Task: estimate the r²SCAN result for a neutral Ni-on-Ru antisite defect (Ni_Ru) in Al₂AgNiRu (I4mm) (supercell size: 25 atoms).
Answer: N(E) within ~0.4 eV of EF 0.401 states/eV per atom